Calculated properties

* Ag₂CdSiSeS₃ (Cm): r²SCAN rms displacement along one axis at 298 K (Ag) 0.200 Å, rms displacement along one axis at 298 K (Cd) 0.146 Å, rms displacement along one axis at 298 K (Si) 0.103 Å, rms displacement along one axis at 298 K (Se) 0.137 Å, rms displacement along one axis at 298 K (S) 0.129 Å
* Mg₂InMoO₆ (P1): r²SCAN+U rms displacement along one axis at 298 K (Mg) 0.074 Å, rms displacement along one axis at 298 K (In) 0.065 Å, rms displacement along one axis at 298 K (Mo) 0.056 Å, rms displacement along one axis at 298 K (O) 0.075 Å
* FeIn₂TeSe₃ (P1): r²SCAN+rVV10 rms displacement along one axis at 298 K (Fe) 0.125 Å, rms displacement along one axis at 298 K (In) 0.126 Å, rms displacement along one axis at 298 K (Te) 0.120 Å, rms displacement along one axis at 298 K (Se) 0.122 Å
* RuP₃O₉ (P1̄): r²SCAN rms displacement along one axis at 298 K (Ru) 0.071 Å, rms displacement along one axis at 298 K (P) 0.077 Å, rms displacement along one axis at 298 K (O) 0.101 Å
* La₄Bi₂O₉ (P1): r²SCAN rms displacement along one axis at 298 K (La) 0.086 Å, rms displacement along one axis at 298 K (Bi) 0.097 Å, rms displacement along one axis at 298 K (O) 0.118 Å
* PbAlIO6 (P312): r²SCAN rms displacement along one axis at 298 K (Pb) 0.096 Å, rms displacement along one axis at 298 K (Al) 0.072 Å, rms displacement along one axis at 298 K (I) 0.061 Å, rms displacement along one axis at 298 K (O) 0.085 Å
* BaAg₂SiSe₂S₂ (C2): r²SCAN+rVV10 rms displacement along one axis at 298 K (Ag) 0.177 Å, rms displacement along one axis at 298 K (Ba) 0.115 Å, rms displacement along one axis at 298 K (Si) 0.099 Å, rms displacement along one axis at 298 K (Se) 0.112 Å, rms displacement along one axis at 298 K (S) 0.114 Å
* C₄H₄O₄N₂ (P2₁/c): r²SCAN+rVV10 rms displacement along one axis at 298 K (C) 0.156 Å, rms displacement along one axis at 298 K (H) 0.216 Å, rms displacement along one axis at 298 K (O) 0.215 Å, rms displacement along one axis at 298 K (N) 0.172 Å
* ZnInMoF₆ (P312): r²SCAN+U rms displacement along one axis at 298 K (Zn) 0.135 Å, rms displacement along one axis at 298 K (In) 0.178 Å, rms displacement along one axis at 298 K (Mo) 0.124 Å, rms displacement along one axis at 298 K (F) 0.162 Å
* MgSO₃·6H₂O (R3): r²SCAN+rVV10 rms displacement along one axis at 298 K (Mg) 0.121 Å, rms displacement along one axis at 298 K (H) 0.185 Å, rms displacement along one axis at 298 K (S) 0.138 Å, rms displacement along one axis at 298 K (O) 0.156 Å
* AgTa₂F₁₂ (P1̄): r²SCAN+rVV10 rms displacement along one axis at 298 K (Ag) 0.127 Å, rms displacement along one axis at 298 K (Ta) 0.123 Å, rms displacement along one axis at 298 K (F) 0.163 Å
* CdSnAsP (I212121): r²SCAN+rVV10 rms displacement along one axis at 298 K (Cd) 0.127 Å, rms displacement along one axis at 298 K (Sn) 0.101 Å, rms displacement along one axis at 298 K (As) 0.105 Å, rms displacement along one axis at 298 K (P) 0.104 Å
* KVO₂(SeO₄)·3H₂O (P2₁): r²SCAN rms displacement along one axis at 298 K (K) 0.157 Å, rms displacement along one axis at 298 K (V) 0.105 Å, rms displacement along one axis at 298 K (H) 0.189 Å, rms displacement along one axis at 298 K (Se) 0.100 Å, rms displacement along one axis at 298 K (O) 0.139 Å
* Ag₂MnInS₄ (I4̄): r²SCAN rms displacement along one axis at 298 K (Ag) 0.171 Å, rms displacement along one axis at 298 K (Mn) 0.130 Å, rms displacement along one axis at 298 K (In) 0.135 Å, rms displacement along one axis at 298 K (S) 0.136 Å
* CdSe (P6₃mc): r²SCAN+rVV10 rms displacement along one axis at 298 K (Cd) 0.154 Å, rms displacement along one axis at 298 K (Se) 0.136 Å
* ZnInGeAs₃ (Cm): r²SCAN+rVV10 rms displacement along one axis at 298 K (Zn) 0.113 Å, rms displacement along one axis at 298 K (In) 0.108 Å, rms displacement along one axis at 298 K (Ge) 0.094 Å, rms displacement along one axis at 298 K (As) 0.097 Å
* CaVF₆ (P1̄): r²SCAN+U rms displacement along one axis at 298 K (Ca) 0.134 Å, rms displacement along one axis at 298 K (V) 0.120 Å, rms displacement along one axis at 298 K (F) 0.171 Å
* HgCd₂S₃ (Cmc2₁): r²SCAN+rVV10 rms displacement along one axis at 298 K (Hg) 0.176 Å, rms displacement along one axis at 298 K (Cd) 0.143 Å, rms displacement along one axis at 298 K (S) 0.129 Å
* Sr2GeO4 (Ama2): r²SCAN rms displacement along one axis at 298 K (Sr) 0.109 Å, rms displacement along one axis at 298 K (Ge) 0.080 Å, rms displacement along one axis at 298 K (O) 0.113 Å
* hexagonal TaSi₂: r²SCAN rms displacement along one axis at 298 K (Ta) 0.046 Å, rms displacement along one axis at 298 K (Si) 0.063 Å
* cubic perovskite SrNiO₃: r²SCAN+U rms displacement along one axis at 298 K (Sr) 0.082 Å, rms displacement along one axis at 298 K (Ni) 0.062 Å, rms displacement along one axis at 298 K (O) 0.120 Å
* TiV3O8 (P1): r²SCAN+U rms displacement along one axis at 298 K (Ti) 0.061 Å, rms displacement along one axis at 298 K (V) 0.061 Å, rms displacement along one axis at 298 K (O) 0.082 Å
* TiSn(PO₄)₂ (P2₁/m): r²SCAN rms displacement along one axis at 298 K (Ti) 0.078 Å, rms displacement along one axis at 298 K (Sn) 0.104 Å, rms displacement along one axis at 298 K (P) 0.079 Å, rms displacement along one axis at 298 K (O) 0.101 Å
* AgCuVO₄ (I4̄): r²SCAN rms displacement along one axis at 298 K (Ag) 0.138 Å, rms displacement along one axis at 298 K (Cu) 0.112 Å, rms displacement along one axis at 298 K (V) 0.102 Å, rms displacement along one axis at 298 K (O) 0.126 Å
* Ag₂ZnSnTe₃S (Cm): r²SCAN+rVV10 rms displacement along one axis at 298 K (Ag) 0.191 Å, rms displacement along one axis at 298 K (Zn) 0.142 Å, rms displacement along one axis at 298 K (Sn) 0.120 Å, rms displacement along one axis at 298 K (Te) 0.137 Å, rms displacement along one axis at 298 K (S) 0.130 Å
* cation-ordered orthorhombic ZnTiN₂: r²SCAN rms displacement along one axis at 298 K (Zn) 0.080 Å, rms displacement along one axis at 298 K (Ti) 0.065 Å, rms displacement along one axis at 298 K (N) 0.075 Å
* Eu(CH3ON)2(HCO2)3 (C2): r²SCAN rms displacement along one axis at 298 K (N) 0.185 Å, rms displacement along one axis at 298 K (H) 0.275 Å, rms displacement along one axis at 298 K (Eu) 0.099 Å, rms displacement along one axis at 298 K (C) 0.154 Å, rms displacement along one axis at 298 K (O) 0.155 Å
* Ca₂BiSbO₆ (R3): r²SCAN rms displacement along one axis at 298 K (Ca) 0.085 Å, rms displacement along one axis at 298 K (Bi) 0.076 Å, rms displacement along one axis at 298 K (Sb) 0.062 Å, rms displacement along one axis at 298 K (O) 0.092 Å
* CdAsP (I2₁2₁2₁): r²SCAN rms displacement along one axis at 298 K (Cd) 0.124 Å, rms displacement along one axis at 298 K (As) 0.094 Å, rms displacement along one axis at 298 K (P) 0.095 Å
* MnGaNbO₆ (P4₂nm): r²SCAN+U rms displacement along one axis at 298 K (Mn) 0.055 Å, rms displacement along one axis at 298 K (Ga) 0.064 Å, rms displacement along one axis at 298 K (Nb) 0.062 Å, rms displacement along one axis at 298 K (O) 0.070 Å
* Mn₂RhSe₄ (Cm): r²SCAN rms displacement along one axis at 298 K (Mn) 0.108 Å, rms displacement along one axis at 298 K (Rh) 0.083 Å, rms displacement along one axis at 298 K (Se) 0.096 Å
* hexagonal Co₃N: r²SCAN rms displacement along one axis at 298 K (Co) 0.069 Å, rms displacement along one axis at 298 K (N) 0.068 Å